Computed values

[DFT (PBEsol)] ordered In0.25Ga0.75N (space group P63mc, #186), [1-100], [0001] shear strain component = +1.12% (remark: without LO-TO splitting): highest Γ-point phonon frequency = 661 cm⁻¹